First-principles data

At the r2SCAN+rVV10 level, ZrRuP2 in P63/mmc shows a ρ_calc of 6.46 g/cm³, an energy relative to the most stable decomposition products of 283 meV atom⁻¹, an energy of cohesion of 5.78 eV atom⁻¹ and a N(E_F) of 0.66 per eV per atom.
At the r2SCAN+rVV10 level, Sb2SiS5 in P1 shows a net magnetic moment μ of 0.00 μB/atom.
According to DFT-r2SCAN, CsPdF4 in C2/c has a ρ_calc of 5.06 g/cm³, an energy relative to the most stable decomposition products of 31 meV atom⁻¹ and an energy of cohesion of 3.46 eV atom⁻¹.
At the DFT-r2SCAN level, LiAg6Ni4O12 in P2/m shows a maximum on-site magnetic moment of 0.10 Bohr magnetons, a magnetization of 0.04 T, an abs((N_↑ − N_↓)/(N_↑ + N_↓)) at E_F of 83 % and an energy advantage of parallel spin alignment over the best alternative arrangement of 5 meV per magnetic atom.
According to DFT-r2SCAN, Hf2V3Ga in P63/mmc has a bulk modulus of 117 GPa.
At the a learned potential, at 300 K with vibrations, on a structure that the potential relaxed and DFT didn't level, MgReN3 in Cc shows a finite-temperature volume V at 300 K (MLIP, vibrations included) of 17.18 Å^3/atom.
According to r2SCAN+rVV10, Co2Mn3SiO10(OH)2(100) surface in Pm has a surface energy γ of 1.55 J m-2.
At the DFT-r2SCAN level, the (211) surface of Nb3In in Pm-3n shows a work function φ of 4.01 eV.
At the DFT-r2SCAN level, Fe4Rh3Ir9 in Pm-3n shows a maximum on-site magnetic moment of 3.25 Bohr magnetons, a magnetization of 0.00 T, an abs((N_↑ − N_↓)/(N_↑ + N_↓)) at E_F of 0.00 % and an energy advantage of parallel spin alignment over the best alternative arrangement of -50 meV per magnetic atom.
According to DFT-r2SCAN, Hf7Si in Pca21 has an average volume per atom of 21.0 Å^3/atom.
According to r2SCAN+U, Ni2InAlO5 in Cm has an E_f of -1.99 eV atom⁻¹.
According to DFT-r2SCAN, Tb6OsO12 in R-3 has an average volume per atom of 13.7 Å^3/atom.
At the DFT-r2SCAN level, WReFeB6 in Pnma (remark: the magnetic order is undecided) shows a net magnetic moment μ of 0.00 μB/atom.
According to r2SCAN+U, CuO2 in Pbca has a net magnetic moment μ of 0.00 μB/atom.
According to DFT-r2SCAN, AuAl in C2/m has a ρ_calc of 10.48 g/cm³, an energy relative to the most stable decomposition products of 56 meV atom⁻¹, an energy of cohesion of 3.86 eV atom⁻¹ and a N(E_F) of 0.25 per eV per atom. Experiment gives AuAl (distorted MnP (B31) type, P21/m) a density of 11 g/cm³ (X-ray density, Guinier X-ray diffraction).
According to DFT-r2SCAN, Cr6GaGe in Pm-3 has an average volume per atom of 13.1 Å^3/atom.
According to DFT-r2SCAN, the (132) surface of TaMn2Fe6 in Imm2 has a surface energy γ of 2.43 J m-2.
At the DFT-r2SCAN level, SrCuIn5 in Cmcm shows a net magnetic moment μ of 0.00 μB/atom.
At the DFT-r2SCAN level, NaLiCdGe in Pnma shows an E_f of -0.27 eV atom⁻¹.
At the r2SCAN+rVV10 level, HfCo2Bi in Fm-3m shows a ρ_calc of 12.97 g/cm³, an energy relative to the most stable decomposition products of 290 meV atom⁻¹, an energy of cohesion of 4.77 eV atom⁻¹ and a N(E_F) of 0.42 per eV per atom.
According to r2SCAN+rVV10, Ti2PN in P63/mmc has a ρ_calc of 4.84 g/cm³, an energy relative to the most stable decomposition products of 56 meV atom⁻¹, an energy of cohesion of 6.17 eV atom⁻¹ and a N(E_F) of 0.20 per eV per atom.
According to r2SCAN+rVV10, KCaAsO4·8H2O in Amm2 has an E_f of -1.37 eV atom⁻¹.
At the DFT-HSE06 level, ordered Mg0.8Cd0.2S in I-4m2 shows a theoretical bandgap energy of 3.74 eV.
At the DFT-r2SCAN level, Ca2TiO4 in Pnma (no spin) shows a theoretical smallest direct gap of 4.92 eV.